DFT results

HfNbTi2C4 in Cmmm by GGA-PBEsol → θD from elastic constants 746.3 K
CsKH2I4 in I422 by LDA → θD from elastic constants 104.4 K
TaHfCa2N4 in No. 10 by GGA-PBEsol → θD from elastic constants 602.3 K
HgSbP in No. 156 by GGA-PBEsol → θD from elastic constants 172.2 K
PbZn3TeS3 in Pm by MACE-MPA-0 (machine-learned potential) → θD from elastic constants 187.4 K
Ti2Pt2GePb in No. 160 by GGA-PBEsol → θD from elastic constants 277.2 K
GaAlAs2 in P3m1 by GGA-PBEsol → θD from elastic constants 348.6 K
Ti3Pt3Ge2Pb in I-4m2 by GGA-PBEsol → θD from elastic constants 291.3 K